Computed values

the reaction Ru(cymene)(chd)(g) + 8 N2H4(g) → Ru(s) + 16 HCN(g) + 19 H2(g), chd: 1,3-cyclohexadiene, cymene: p-cymene; optB88-vdW//rev-vdW-DF2 (remark: this method missed its lab check, putting depositions too far uphill); ΔE_el for the reaction 18.65 eV; Δ_rG at 200 °C, p_i = 1 bar for every gas -4.16 eV; Δ_rG at 300 °C, p_i = 1 bar for every gas -7.82 eV; Δ_rG at 400 °C, p_i = 1 bar for every gas -11.54 eV
the reaction Ir(CH2CHCH2)3(g) + 6 HCHO(g) → Ir(s) + 9/2 C2H4(g) + 6 CO(g) + 9/2 H2(g); optB88-vdW//rev-vdW-DF2 (remark: this method missed its lab check, putting depositions too far uphill); ΔE_el for the reaction 1.94 eV; Δ_rG at 200 °C, p_i = 1 bar for every gas -4.44 eV; Δ_rG at 300 °C, p_i = 1 bar for every gas -5.56 eV; Δ_rG at 400 °C, p_i = 1 bar for every gas -6.69 eV
reaction Rh(CH2CHCH2)3(g) + 3/4 CH3CH2OH(g) → Rh(s) + 3 CH3CHCH2(g) + 3/4 CH2CO(g); rev-vdW-DF2 (remark: this method missed its lab check, putting depositions too far uphill); ΔE_el for the reaction -0.30 eV; Δ_rG at 200 °C, p_i = 1 bar for every gas -2.25 eV; Δ_rG at 300 °C, p_i = 1 bar for every gas -2.62 eV; Δ_rG at 400 °C, p_i = 1 bar for every gas -2.99 eV
reaction MoO2F2(g) + 3/2 N2H4(g) → Mo(s) + 3/2 N2(g) + 2 H2O(g) + 2 HF(g); optB88-vdW//rev-vdW-DF2 (remark: this method missed its lab check, putting depositions too far uphill); ΔE_el for the reaction 0.28 eV; Δ_rG at 200 °C, p_i = 1 bar for every gas -1.89 eV; Δ_rG at 300 °C, p_i = 1 bar for every gas -2.30 eV; Δ_rG at 400 °C, p_i = 1 bar for every gas -2.70 eV
the reaction Co(CH2CHCH2)(CO)3(g) + 6 SiH2Cl2(g) → CoSi2(s) + 4 SiHCl3(g) + CH3CHCH2(g) + 3 CO(g) + 7/2 H2(g); rev-vdW-DF2 (remark: this method missed its lab check, putting depositions too far uphill); ΔE_el for the reaction 0.11 eV; Δ_rG at 200 °C, p_i = 1 bar for every gas -2.60 eV; Δ_rG at 300 °C, p_i = 1 bar for every gas -3.11 eV; Δ_rG at 400 °C, p_i = 1 bar for every gas -3.63 eV